Crystal, System, Theory, Remark, Result
(0001) surface of β-Si₃N₄ with NH₂ and NH coverages of 6.0 and 6.0 nm⁻², "N atom (in C7H14HfN3; bonded to 2 H, N and Hf; donating an H bond to N) of the adsorbed product of the step N-Hf(C5H5)(NMe2)2* + N2H4 → N-Hf(C5H5)(NMe2)(NHNH2)* + HNMe2 (earlier: HfCp(NMe2)3 binds at N-H and loses NMe2 as HNMe2), coverage 0.67 per nm²", PBEsol ΔSCF on r2SCAN+rVV10 geometries, "its lab check passed, but had no case like this; the product may have lower forms", "N 1s core ionization energy (relative to the vacuum level of the surface with no adsorbate, calibrated using one experimental peak) 404.65 eV; nitrogen 1s core-electron binding energy shift (ΔCEBE) from the same level in the substrate 4.10 eV"
"AlN(101̄0) with coadsorbed NH₂ and H, one on each first-layer Al and N atom, respectively", "surface N atom (bonded to 3 H and Al; donating an H bond to F, donating an H bond to N; 0.1 Å above the adsorbate-free surface's top heavy atom) beside reacted HF (split into F (with no bond to the surface) and H (on N)), coverage 1.08 per nm²", HSE06 ΔSCF on r2SCAN+rVV10 geometries, "its lab check passed, but had no case like this; other products may be lower", "N 1s core ionization energy (relative to the vacuum level of the surface with no adsorbate, calibrated using one experimental peak) 403.90 eV; nitrogen 1s core-electron binding energy shift (ΔCEBE) from the same level in the substrate 2.96 eV"
(101)-oriented α-cristobalite SiO₂ with a single-silanol surface concentration of 4.9 × 10¹⁴ cm⁻², "N atom (in C6H18HfN3; bonded to 2 C and Hf; one of 3 alike) of the adsorbed product of the step O-H* + HfCp(NMe2)3 → O-Hf(NMe2)3* + CpH, coverage 0.61 per nm²", HSE06 ΔSCF on r2SCAN+rVV10 geometries, "its lab check passed, but had no case like this; the product may have lower forms", "N 1s core ionization energy (relative to the vacuum level of the surface with no adsorbate, calibrated using one experimental peak) 403.16 eV"
clean TiN(100), "N atom (bonded to 2 H and N, and to Ti of the surface; one of 2 alike) of intact adsorbed N2H4, coverage 0.86 per nm²", RPBE ΔSCF on r2SCAN+rVV10 geometries, "its lab check passed, but had no case like this", N 1s core-electron binding energy (CEBE) from EF on a scale anchored to one measured line 401.44 eV; nitrogen 1s core-electron binding energy shift (ΔCEBE) from the same level in the substrate 4.22 eV
"hydroxylated monoclinic HfO2(-111), with 2.3 terminal OH and 2.3 bridging OH per nm²", "N atom (in C9H17HfN2; bonded to 2 C and Hf, and to Hf of the surface; one of 2 alike) of the adsorbed product of the step O-H* + HfCp(NMe2)3 → O-Hf(C5H5)(NMe2)2* + HNMe2, coverage 0.76 per nm²", r2SCAN ΔSCF on r2SCAN+rVV10 geometries, "its lab check passed, but had no case like this; the product may have lower forms", "N 1s core ionization energy (relative to the vacuum level of the surface with no adsorbate, calibrated using one experimental peak) 403.07 eV"
hydroxylated (0001) surface of α-Al₂O₃ with a bridging OH density of 15.3 nm⁻², "N atom (in C3H8HfN; bonded to 2 C and Hf) of the adsorbed product of the step O-H* + (O)2Hf(NEtMe)2* → (O)3Hf(NEtMe)* + HNEtMe (earlier: Hf(NEtMe)4 binds at O-H and loses NEtMe as HNEtMe, then the grafted group loses NEtMe as HNEtMe to another O-H), coverage 0.73 per nm²", HSE06 ΔSCF on r2SCAN+rVV10 geometries, "its lab check passed, but had no case like this; the product may have lower forms", "N 1s core ionization energy (relative to the vacuum level of the surface with no adsorbate, calibrated using one experimental peak) 401.70 eV"
amorphous HfO2 between TiN(001) electrodes with 5.2 more O per nm², N atom (bonded to 5 Ti at 2.04 to 2.15 Å; 3.5 Å from the defect's centre; in the electrode's outer plane) at Si on Hf's site (3.1 Å into the amorphous HfO2 from the electrode's outer plane) in a stack, r2SCAN ΔSCF, "atoms' shifts narrowly missed their lab check; one small model of the interface; the stack has a lower, rebuilt form", BE(N 1s) from the Fermi level after calibration against a single measured line 396.37 eV; N 1s core-level shift relative to the mean binding energy inside the defect-free electrode -0.92 eV
adsorbate-free Ru (0001) facet, "N atom (in C8H24N4Ta; bonded to 2 C and Ta; N-C 1.44 Å, N-Ta 2.07 Å) of reacted Ta(NMe2)5 (split into C8H24N4Ta (on Ru) and C2H6N (on Ru)), coverage 0.99 per nm²", r2SCAN ΔSCF on r2SCAN+rVV10 geometries, "its lab check passed, but had no case like this; other products may be lower; the hole is probably overscreened in this small cell; a charge-transfer final state, so the main line may lie higher", N 1s core-electron binding energy (CEBE) from EF on a scale anchored to one measured line 397.97 eV
bare a-InGaZnO₄, "N atom (in C8H24N4Ta; bonded to 2 C and Ta; N-C 1.45 Å, N-Ta 2.05 Å) of the adsorbed product of the step Ta(NMe2)5 → Ta(NMe2)4* + NMe2*, coverage 0.86 per nm²", HSE06 ΔSCF on r2SCAN+rVV10 geometries, "its lab check passed, but had no case like this; one small patch, and a learned potential made the glass; the product may have lower forms", "N 1s core ionization energy (relative to the vacuum level of the surface with no adsorbate, calibrated using one experimental peak) 403.68 eV"
Mo(110) with half a monolayer of O adsorbed at three-fold hollows in a (2×1) pattern, "N atom (in C2H6N; bonded to 2 C, and to 2 Mo of the surface) of the adsorbed product of the step Ti(NMe2)4 → Ti(NMe2)3* + NMe2*, coverage 0.89 per nm²", PBEsol ΔSCF on r2SCAN+rVV10 geometries, "its lab check passed, but had no case like this; the product may have lower forms", N 1s core-electron binding energy (CEBE) from EF on a scale anchored to one measured line 398.47 eV
clean C54-TiSi₂(001) slab, "N atom (in C8H24N4Ta; bonded to 2 C and Ta, and to Ti of the surface; one of 2 alike) of reacted Ta(NMe2)5 (split into C8H24N4Ta (on Si and Ti) and C2H6N (on Ti)), coverage 0.64 per nm²", r2SCAN ΔSCF on r2SCAN+rVV10 geometries, "its lab check passed, but had no case like this; the thin slab distorts; the surface is metastable, as it has a lower form; other products may be lower", N 1s core-electron binding energy (CEBE) from EF on a scale anchored to one measured line 398.26 eV